{"formula": "an Al vacancy near the interface of SiO2 on the polar faces of Al0.25Ga0.75N", "case": "5.9 Å into the Al0.25Ga0.75N from interface 1, the metal face, (0001), of Al0.25Ga0.75N against SiO2, at a site bonded to 4 N", "xc": "DFT-HSE06", "remark": "one site in one model; a metastable level; the defect moves or rebonds away from this site; not converged with the cell's size; a broken-symmetry spin state; this method missed its lab check; includes rebonding", "vertical level above valence band of Al0.25Ga0.75N (charge +2 to +1) [eV]": 2.94, "relaxation energy after the vertical transition (charge +2 to +1) [eV]": 1.71, "mass-weighted displacement ΔQ between the charge states (+2/+1) [amu^½ Å]": 11.5}